Task: estimate the DFT-PBEsol result for HfTaGa [P4/nmm] (remark: doubtful).
Answer: near-Fermi-level density of states (DOS, window half-width ≈ 0.4 eV) 0.701 states/eV per atom